Calculated properties

PBEsol gives TaGeNi12Ga2 in I4/mmm (-4.5% biaxial strain in the (001) plane) a theoretical energy band gap of 0.00 eV.
PBEsol gives ZnRhCa<sub>2</sub>O<sub>6</sub> in C2/m (at 2.5 GPa) a volume per atom of 11.2 Å³ per atom.
r2SCAN predicts that ordered Cu<sub>2</sub>NiSi<sub>0.5</sub>Ge<sub>0.5</sub>O<sub>5</sub> in Cm (+2.25% axial strain along [001] at fixed cross-section) has an average distance from each atom to its closest neighbor of 1.803 angstrom, a shortest Ni–X distance (X in the first shell) of 2.024 angstrom and a longest Ni bond length in the first coordination shell of 2.182 angstrom.
SevenNet-0 (machine-learned potential) gives Al<sub>3</sub>Ni<sub>2</sub>Co in P4/mmm a volume per atom of 11.9 Å³ per atom.
LAK predicts that WSiO<sub>4</sub> in Pmm2 (Pmm2 site ordering, fraction of unlike pairs = 40%) has a DOS near E<sub>F</sub> (about ±0.4 eV) of 0.218 states/eV per atom.
WC gives Ti2Al2C3 in C2/m (+2.25% shear strain between [001] and [010]) a DOS near E<sub>F</sub> (about ±0.2 eV) of 0.394 states/eV per atom.
LDA gives Sn2Si5C4Ge3 in R3m (at 1 GPa) a DOS near E<sub>F</sub> (about ±0.4 eV) of 0.191 states/eV per atom.
r2SCAN gives SnZnNa<sub>2</sub>Te<sub>4</sub> in I-4 (remark: doubtful) an electron effective mass of 1.05 mₑ.
r2SCAN+D3(BJ) predicts that C<sub>7</sub>H<sub>5</sub>Br<sub>2</sub>NO<sub>2</sub> in P-1 (ε_[001] = +3%, uniaxial) has a longest Br bond length in the first coordination shell of 1.897 angstrom.
r2SCAN gives SnHf<sub>2</sub> in I4/mmm ((001) plane strained biaxially by +3%) (remark: doubtful: the average over energy may be far from the value at the Fermi level itself, and can even change the other way) a DOS near E<sub>F</sub> (about ±0.2 eV) of 0.471 states/eV per atom.
MS0 gives Mn5FeC2 in Pmn21 (at 2 GPa) a DOS near E<sub>F</sub> (about ±0.4 eV) of 1.045 states/eV per atom.
MGGAC predicts that Cr<sub>5</sub>Ta<sub>3</sub> in Cmmm has a theoretical energy band gap of 0.00 eV.
HSE06 predicts that Hf3Zr2TiCu6 in Cmm2 has a volume per atom of 16.8 Å³ per atom.
PBEsol gives PdSnBiSb in Pm an average of the 4 shortest interatomic distances from the Pd site of 2.642 angstrom.
SG4 predicts that Co<sub>5</sub>Ta<sub>3</sub> in Cmmm (at 8 GPa) has a volume per atom of 12.4 Å³ per atom.
LDA gives ordered Ba<sub>0.5</sub>Sr<sub>0.5</sub>In<sub>2</sub>O<sub>4</sub> in P1 (remark: doubtful: it includes the strain energy of another functional's geometry) a heat of formation of -2.17 eV/atom.